First-principles data

HSE06 gives Ta2CoSi2 [Immm] a volume of 13.7 A^3/atom.
PET-OMat-S (machine-learned potential) gives HfZr4Ag [P4/mmm] a volume of 22.1 A^3/atom.
PBEsol gives ZnGa4Al5 [P2/m] a volume of 16.4 A^3/atom.
PBEsol predicts that Mg2Rh3In [Cmmm] has a volume of 15.2 A^3/atom.
r²SCAN predicts that BaMo3Te3 [P63/m] has a volume of 26.5 A^3/atom.
r2SCAN+rVV10 gives Ta5Ni8 [R-3m] a volume of 13.2 A^3/atom.
HSE06 predicts that Cu2CdSiS2Te2 [Fmm2] has a volume of 23.6 A^3/atom.
PBEsol predicts that InGeGaTe3 [P3m1] has a volume of 26.5 A^3/atom.